amorphous InGaZnO4 of low density (4.75 g/cm³), Zn atom (bonded to 4 O; 3.44 Å from the defect) at an O vacancy holding one H (charge +1; as H on metal; the missing O was bonded to 2 In and 1 Ga; nearest metals Ga at 1.9 Å, In at 2.4 Å, In at 2.9 Å, Zn at 3.3 Å and Zn at 4.0 Å)
functional: HSE06 on r²SCAN geometries
remark: such values missed their lab check; a learned potential made the glass
electric quadrupole interaction constant C_Q(⁶⁷Zn): -32.6 MHz